Calculated properties

Q: What does DFT (PBE) give for Mg₂O₆SnTi (R3) (fixed Mg₂SnSiO₆ cell)?
A: The avg. NN distance rNN is 1.945 angstrom and the average nearest-neighbor distance at the 6-coordinate Ti site is 1.974 angstrom.

Q: What does PET-OMat-S (machine-learned potential) give for C₂La₄N₅ (C2/m) (remark: without LO-TO splitting)?
A: The highest Γ-point phonon frequency is 1101 cm⁻¹.

Q: What does PET-OMat-S (machine-learned potential) give for CoFeLa₂Si₂ (P4̄m2) (-2.25% (001) biaxial strain, out-of-plane dimension fixed)?
A: The elastic strain energy is 15.23 meV atom⁻¹ and the average in-plane stress (σxx + σyy)/2 (tensile > 0) is -5.336 GPa.

Task: estimate the revPBE+D3(BJ) result for an isolated sheet of InSbSe₂Te (strained +1% along both in-plane axes).
Answer: elastic strain energy 1.453 meV atom⁻¹ and mean in-plane stress (σxx + σyy)/2 (negative in compression) 0.840 N/m